rev-vdW-DF2 gives the reaction RuO(OH)* + H* → RuO* + H2O* on Ru(0001) (remark: this method puts whole depositions too far uphill) a surface reaction energy ΔE, each adsorbate in its own cell of 0.81 eV.

TASK on r2SCAN+rVV10 geometries gives an orthorhombic (Pca2_1) Hf0.5Zr0.5O2(001) ferroelectric capacitor with W(110) electrodes at zero bias (8 cation planes thick, ordered alloy, bcc W strained to fit the film, abrupt single-domain model, polarization counted from cubic fluorite, with 1/2 O added and 1/2 H added for each outermost cation at its top interface, at the bottom electrode) (remark: the same calculation in r2SCAN+rVV10 missed its lab check; includes any change in the interface's bonding) an n-type Schottky barrier for P away from the electrode relative to P toward it of -0.38 eV.

r2SCAN + one-dimensional multiphonon theory with HSE06 coupling predicts that N on O's site in β-Ga2O3 (space group C2/m) (on the O site with 3 Ga neighbours at a mean 1.91 Å, net spin 1 μB at charge +4 and 0 μB at charge +3) (remark: it has rearranged away from the named sites; the same atoms are lower as another defect; one charge is never the lowest (negative U); the spin is unsure; from an extrapolated curve; other routes probably dominate; depends on where the coupling is taken; such values missed their lab check badly, and real capture can be far faster) has an electron-capture cross section of the +4 charge state at room temperature, direct multiphonon process of 1.5e-19 cm².

transition-state theory on RPBE gives an iron adatom on cobalt (0001) (remark: the same calculation in r2SCAN+rVV10 missed its lab check on barriers; only a scale, as the barrier is under 3 kT) a jump rate per path along the easiest diffusion direction at 250 °C of 1.3e+11 s⁻¹ and a jump rate per path along the easiest diffusion direction at 400 °C of 2.4e+11 s⁻¹.

r2SCAN+rVV10 with PBEsol's Born charges and ε∞ gives a superlattice of alternating (001) layers of perovskite SrTiO3 and CaZrO3 (1 and 1 cation planes in turn, stress-free, space group Pc, pseudocubic axes a ≤ b, single domain at 0 K and fixed strain) (remark: this method missed its lab check; the cell is polar, so this may be a frozen ferroelectric's response; omits the quantum motion that keeps real SrTiO3 non-polar) a dielectric constant κ normal to the layers, averaged over the field range ±1 MV/cm of 65.9, a polarization induced by 1 MV/cm (normal to the layers, in the stiffer sense) of 5.29 μC/cm², an energy density stored at 1 MV/cm (normal to the layers, in the stiffer sense) of 2.54 J/cm³, a polarization induced by 1 MV/cm (normal to the layers, in the softer sense) of 6.21 μC/cm² and an energy density stored at 1 MV/cm (normal to the layers, in the softer sense) of 3.18 J/cm³.

LAK on r2SCAN geometries predicts that a Ga atom (bonded to 4 O; 3.92 Å from the defect) at an O vacancy holding one H (charge +1; as H on metal; the missing O was bonded to 2 In and 2 Zn; nearest metals In at 2.0 Å, Zn at 2.2 Å, In at 2.2 Å, Zn at 2.3 Å and Ga at 3.4 Å) in low-density a-InGaZnO4 model with ρ = 5.24 g·cm⁻³ (remark: such values missed their lab check; a learned potential made the glass) has a NQCC C_Q for Ga-71 of 19.1 MHz.

rev-vdW-DF2//r2SCAN+rVV10 predicts that the reaction SiH2Br2(g) → SiH2Br* + Br* (dissociative adsorption) at two bonded surface atoms (bare Si and bare Si) on otherwise H-covered Si(110) (1.25 nm² cell) (remark: not checked against measurements) has a reactant Ead (negative for exothermic adsorption) of -0.54 eV and an energy of reaction from isolated reactants to product of -2.42 eV.

scalar-relativistic PBE0 predicts that a free pair of neutral potassium and barium atoms (lowest electronic state found, classical scattering by the repulsive part of the potential, by centre-of-mass energy) (remark: not checked against measurements) has a diffusion cross section at 100 eV of 5.20 Å², a diffusion cross section at 300 eV of 3.00 Å², a diffusion cross section at 1000 eV of 1.47 Å² and a diffusion cross section at 3000 eV of 0.722 Å².

r2SCAN ΔSCF on r2SCAN+rVV10 geometries gives a C atom (bonded to H, O and 2 C) of intact adsorbed AlMe2(OiPr) on β-Si3N4(0001) surface with 6.0 NH2 and 6.0 NH groups per nm² (coverage 0.67 per nm²) (remark: not checked against measurements) an EB(C 1s) − EB(C 1s of C bonded to H, O and 2 C in gaseous AlMe2(OiPr)) of -1.78 eV, an initial-state part of the C 1s shift (relative to C bonded to H, O and 2 C in gaseous AlMe2(OiPr)) of -0.85 eV and a final-state (screening) part of the C 1s shift (relative to C bonded to H, O and 2 C in gaseous AlMe2(OiPr)) of -0.93 eV.

scalar-relativistic r2SCAN predicts that a free pair of neutral sodium and rhodium atoms (lowest electronic state found, spin-unrestricted) has a spin-squared expectation value ⟨S²⟩ at 1.1 Å of 0.00, a spin-squared expectation value ⟨S²⟩ at 1.2 Å of 0.00, a spin-squared expectation value ⟨S²⟩ at 1.3 Å of 0.00, a spin-squared expectation value ⟨S²⟩ at 1.4 Å of 0.00, a spin-squared expectation value ⟨S²⟩ at 1.5 Å of 0.00 and a spin-squared expectation value ⟨S²⟩ at 1.6 Å of 0.44.

ωB97M-V/SMD//B3LYP-D4 gives the second transition state in the aqueous oxidation of the Si-H bond of Si(OSiH3)2(SiH3)-H (a cluster model of silicon's native oxide) by peracetic acid (3 further explicit waters, etchant at 1 mol/L, multistep oxidation; at this point: H-O forms, Si-H breaks, O-O breaks and H transfer) a Si-H Wiberg bond order (bond to the leaving group) of 0.61, an intrinsic atomic orbital (IAO) charge on the Si center of 1.26 e and an IAO charge q(H) of the leaving atom of -0.20 e.

r2SCAN+rVV10//rev-vdW-DF2 gives the Al(CH3)2F/Rh(211) adsorption system (remark: the same calculation in rev-vdW-DF2 missed its lab check on binding energies; some starts fell apart, so it may be short-lived; the slab's lower magnetic state isn't used) a harmonic-oscillator adsorption free energy at 10 Pa, 200 °C of -1.46 eV, a harmonic-oscillator adsorption free energy at 10 Pa, 300 °C of -1.19 eV and a harmonic-oscillator adsorption free energy at 10 Pa, 400 °C of -0.93 eV.

HSE06 on r2SCAN+rVV10 geometries predicts that α-PbO2-type TiO2 with 1 Mg and 2 Ta both substituting for Ti per 16 formula units (lowest arrangement found, stress-free, space group C2) (remark: not checked against measurements; the α-PbO2-type cell's phonons weren't tested) has a computed bandgap energy of 4.3 eV.

unimolecular rate theory on ωB97M(2)//PBE0-D3(BJ) predicts that gaseous Zn(C2H5)Cl (10 Pa in 100 Pa of N2) (remark: the same calculation in ωB97M-V missed its lab check on main-group rates) has a base-10 logarithm of the total one-step unimolecular dissociation rate in s⁻¹ at 100 °C of -18.3, a base-10 logarithm of the total one-step unimolecular dissociation rate in s⁻¹ at 200 °C of -11.7, a base-10 logarithm of the total one-step unimolecular dissociation rate in s⁻¹ at 300 °C of -7.3, a base-10 logarithm of the total one-step unimolecular dissociation rate in s⁻¹ at 400 °C of -4.2 and a decomposition temperature at a total one-step unimolecular rate of 0.01 s⁻¹ of 495 °C.

transition-state theory on HSE06-D3(BJ)//r2SCAN+rVV10 with a CCSD(T) cluster correction gives the reaction O-MoCl4* + H2O → O-MoCl3(OH)* + HCl (co-reactant's ligand exchange; following O-H* + MoCl5 → O-MoCl4* + HCl; the grafted Mo is bonded to one O of the surface) on α-cristobalite SiO2(101) with 4.9 single silanols per nm² (1.63 nm² cell) (remark: r2SCAN+rVV10 missed its lab check on barriers; a lower path may exist; the products lie above the transition state) a log rate (base 10, s⁻¹ per free site) with the gas at 1 Torr as the initial state, at 200 °C of 0.4, a log rate (base 10, s⁻¹ per free site) with the gas at 1 Torr as the initial state, at 300 °C of 0.5, a log rate (base 10, s⁻¹ per free site) with the gas at 1 Torr as the initial state, at 400 °C of 0.6, a log10(k/s⁻¹) from the adsorbed state at 100 °C of -0.9, a log10(k/s⁻¹) from the adsorbed state at 200 °C of 1.9 and a log10(k/s⁻¹) from the adsorbed state at 300 °C of 3.7.

r2SCAN+rVV10//rev-vdW-DF2 gives the reaction Sc(C2H5)Cp2* → ScCp2* + C2H5* on Al/Sc-terminated Al3Sc(111) (remark: the same calculation in rev-vdW-DF2 missed its lab check; the saddle has no imaginary mode on a rigid slab; the top lies below the separated reactants or products) a barrier height from the adsorbed reactant to the transition state of -0.01 eV.

B3LYP-D4/C-PCM gives the aqueous oxidation of the Ge-Ge bond of Ge(GeH3)(SiH3)(OH)-GeH3 (a cluster model of SiGe) by HO2⁻ (3 further explicit waters, etchant at 1 mol/L, one-step oxidation) (remark: this method missed its lab check; ωB97M-V's barriers for Ge and SiGe are far above those from measured etch rates) a Gibbs free energy rise ΔG (25 °C, between the two barrier-defining points of ωB97M-V) of 72.5 kJ mol⁻¹.

r2SCAN+rVV10 predicts that SiI4 on clean α-Al2O3(0001) (coverage 0.73 per nm², intact) (remark: at best metastable, as a reacted form is lower in r2SCAN+rVV10) has a total Bader charge summed over the adsorbate atoms, net of nuclear charge of 0.06 e and a ΔE_vac on adsorption of -0.90 eV.

r2SCAN meta-GGA gives a substitutional Pt impurity at the Si site (Pt_Si) in 4H-silicon carbide (on the 2b site with 4 C neighbours at a mean 1.89 Å) a QTAIM charge of the Pt atom with the defect in the +2 charge state of 0.49 e, a QTAIM charge of the Pt atom with the defect in the +1 charge state of 0.41 e, a QTAIM charge of the Pt atom with the defect in the 0 charge state of 0.32 e, a QTAIM charge of the Pt atom with the defect in the -1 charge state of 0.21 e and a QTAIM charge of the Pt atom with the defect in the -2 charge state of 0.08 e.

ωB97M-V//ωB97X-D3(BJ) gives gaseous TaF5(C2H4) (name: (ethylene)pentafluorotantalum) (remark: not checked against measurements) a vertical ionization potential of 11.91 eV, a vertical electron affinity of 0.51 eV, an adiabatic electron affinity (EA_a) of 1.70 eV and an anion VDE of 2.93 eV.

a collision-limit estimate on r2SCAN-D4//PBE0-D3(BJ) gives the gas-phase reaction GeF4(PMe3) → GeF4 + PMe3 (remark: not checked against measurements) an upper bound on log10(k∞/s⁻¹) at 200 °C of 7.9, an upper bound on log10(k∞/s⁻¹) at 300 °C of 9.7 and an upper bound on log10(k∞/s⁻¹) at 400 °C of 10.9.

r2SCAN+rVV10 gives H2O adsorbed on a full inhibitor layer of butanethiol (bound by BuSH + OH* → C4H9S* + H2O; 2.7 per nm²) on amorphous TiO2 with 4.1 OH per 100 Å² of surface (1.46 nm² cell) (remark: one patch of a glass that a learned potential made) a change in surface dipole moment per simulation cell upon adsorption (positive when its positive end faces outward) of 0.20 e Å, a ΔZPE for adsorption of 0.10 eV and an entropy change upon adsorption within the harmonic approximation, T = 250 °C, p = 1 bar of -141 J/(mol K).

r2SCAN meta-GGA gives the Co interstitial (Co_i) in monoclinic hafnia (net spin 0 μB at charge -1 and 1 μB at charge -2) (remark: one charge is never the lowest (negative U); one charge would lose its carrier to a band; this method missed its lab check) a transition level ε(−1/−2) measured from the VBM of 5.02 eV and a transition level ε(−1/−2) measured down from the CBM of -0.44 eV.

r2SCAN+rVV10 gives the 180° domain wall on (010) in polar orthorhombic (Pca21) Hf0.75Zr0.25O2 (with the tetragonal pattern kept and the polar layers in register, cations ordered with one Zr in each 12-atom cell) (remark: not checked against measurements) a domain wall energy per unit area of 394.9 mJ/m², a rigid-wall hopping barrier for one step, O staying in its cation tetrahedron of 63.8 mJ/m², a field needed for barrier-free propagation of the wall as a whole at T = 0 K (oxygen stays in the same cation tetrahedron) of 4.1 MV/cm, a change in polarization across the wall, with oxygen staying in its cation tetrahedron of 108.0 μC/cm2 and a dilation across the domain wall of 9 pm.